We ran r²SCAN+rVV10 with HSE06 band edges on La₂Hf₂O₇ (110) (Fd-3m) grown on InTaO₄ (110) (P2/c) and found that its barrier height for holes going from La₂Hf₂O₇ to InTaO₄ is 0.445 eV and its barrier height for electrons going from InTaO₄ to La₂Hf₂O₇ is 0.990 eV.
We ran r²SCAN+rVV10 with HSE06 band edges on Fm-3m BaS(100) on Immm Rb2PtS2(001) and found that its barrier height for holes going from BaS to Rb₂PtS₂ is -1.51 eV and its barrier height for electrons going from Rb₂PtS₂ to BaS is -0.859 eV.
When P42/nmc ZrO2(001) on Fd-3m Ge(100) is calculated with r²SCAN+rVV10 with HSE06 band edges, the barrier height for holes going from ZrO₂ to Ge is -4.45 eV and the barrier height for electrons going from Ge to ZrO₂ is 0.569 eV. In the lab, the interface of Ge with ZrO2 shows a valence band offset of 3.36 eV (in size, XPS) and a conduction band offset of 1.79 eV (ZrO2's edge is the higher, film, oxide grown by PLD, XPS).
We ran r²SCAN+rVV10 with HSE06 band edges on La₂O₃ (01-11) (P-3m1) grown on Ge (111) (Fd-3m), fit 2 and found that its barrier height for holes going from La₂O₃ to Ge is -3.44 eV and its barrier height for electrons going from Ge to La₂O₃ is 1.17 eV.
We ran r²SCAN+rVV10 with HSE06 band edges on Ba₃V₂O₈ (01-12) (R-3m) grown on Ba₃Nb₂O₈ (01-12) (R-3m), fit 2 and found that its barrier height for holes going from Ba₃V₂O₈ to Ba₃Nb₂O₈ is -0.127 eV and its barrier height for electrons going from Ba₃Nb₂O₈ to Ba₃V₂O₈ is -0.975 eV.
We ran r²SCAN+rVV10 with HSE06 band edges on PbS (100) (Fm-3m) grown on PbTe (100) (Fm-3m) and found that its barrier height for holes going from PbS to PbTe is 0.245 eV and its barrier height for electrons going from PbTe to PbS is 0.303 eV. As measured, the interface of PbS with PbTe has a valence band offset of 0.32 eV (PbS's edge is the higher, film, superlattice, derived from fitted carrier densities, magnetic-field-dependent Hall effect).
We ran r²SCAN+rVV10 with HSE06 band edges on BiF₃ (101) (Pnma) grown on KLuS₂ (0001) (R-3m) and found that its barrier height for holes going from BiF₃ to KLuS₂ is -2.38 eV.
We ran r²SCAN+rVV10 with HSE06 band edges on GaAs (111)B (F-43m) grown on Al₂O₃ (0001) (R-3c) and found that its barrier height for holes going from GaAs to Al₂O₃ is 3.10 eV and its barrier height for electrons going from Al₂O₃ to GaAs is -3.79 eV. When the interface of GaAs with Al2O3 is measured, the valence band offset is 3.67 eV (GaAs's edge is the higher, film, HR-XPS core-level) and the conduction band offset is 2.09 eV (Al2O3's edge is the higher, (100) face, ALD film on S-passivated n-GaAs, XPS and energy loss).